First-principles data

## Bi3SnTa3WO16 (P-1)
r²SCAN results
E_f: -2.33 eV/atom

## LiMg3Ir2GaGe (P-3m1)
r²SCAN+rVV10 results
E_f: -0.46 eV/atom

## Li9B10C10 (R-3m)
r²SCAN+D4 results
E_f: -0.38 eV/atom

## CsRh8Si8 (P4/m)
r²SCAN results
E_f: -0.41 eV/atom

## LuIn3O6 (R3)
r²SCAN results
E_f: -2.31 eV/atom

## K2LaTh5O11N (P21/m)
HSE06 results
E_f: -3.32 eV/atom

## Ba2LaAlO5 (Fmmm)
r²SCAN+rVV10 results
E_f: -3.33 eV/atom

## Ag8Mg15AuGa7TiS32 (P1)
r²SCANh results
E_f: -1.14 eV/atom

## RuSi (I4/mmm)
r²SCAN results
E_f: -0.48 eV/atom
measured: RuSi (phase not stated): formation enthalpy = -67 kJ/mol (298 K)

## calcium ferrite-type CaAl2O4
PBE0 results
E_f: -3.14 eV/atom
measured: CaAl2O4 (monoclinic, P21/c): formation enthalpy = -2323 kJ/mol, or -3.439 eV/atom

## ZrTi2Ta2MoO14 (P21/m)
r²SCAN+rVV10 results
E_f: -3.06 eV/atom

## Cr3Ti2WO16 (P-1)
r²SCAN+rVV10 results
E_f: -2.25 eV/atom

## Ba4Fe3Ti(SO4)8 (P-1)
r²SCAN+U results
E_f: -2.12 eV/atom

## ordered In0.5Ga0.5N (P3m1)
r²SCAN results
E_f: -0.29 eV/atom

## Tl2Ag2GeS4 (C222)
r²SCAN results
E_f: -0.33 eV/atom

## TlAgMgCdSe4 (P-42c)
r²SCAN results
E_f: -0.67 eV/atom

## Cs3SiF7 (P4/mbm)
r²SCAN results
E_f: -3.33 eV/atom

## BaCaBi6 (Fm-3m)
r²SCAN results
E_f: -0.45 eV/atom

## cubic BaFeO3
r²SCAN+U results
E_f: -2.16 eV/atom

## LuTa4Re3Os2 (P4/mmm)
r²SCAN results
E_f: -0.47 eV/atom

## Y3CuSb3 (P3m1)
r²SCAN results
E_f: -1.12 eV/atom

## Zn4TeS3 (P3m1)
r²SCAN results
E_f: -0.81 eV/atom

## V5B12 (C2/m)
r²SCAN results
E_f: -0.66 eV/atom

## Rb2BaAu4 (Immm)
r²SCAN results
E_f: -0.49 eV/atom

## WPt2 (Cmcm)
r²SCAN results
E_f: -0.33 eV/atom

## ilmenite CdTiO3 (R-3)
r²SCAN+U results
E_f: -2.56 eV/atom
measured: formation enthalpy = -1186.6 kJ/mol (hexagonal, 298 K)

## ScHf8TiN12 (P-1)
r²SCAN results
E_f: -1.91 eV/atom

## Mg16TcAs7N24 (Pm)
r²SCANh results
E_f: -0.65 eV/atom

## Y2HfO5 (C2/c)
r²SCAN results
E_f: -3.81 eV/atom

## HgBe3Te4 (Pmn21)
r²SCAN+rVV10 results
E_f: -0.36 eV/atom

## Bi2AlRhO6 (R3)
HSE06 results
E_f: -1.50 eV/atom

## Cs11Sb3O13 (P-1)
r²SCAN results
E_f: -1.64 eV/atom